DFT results

[DFT (PBE)] HfTaGe (space group P4/nmm): net spin moment = 0.0 μB per atom
[r²SCAN+rVV10] Cs2ZnSiS4 (space group C2): net spin moment = 0.0 μB per atom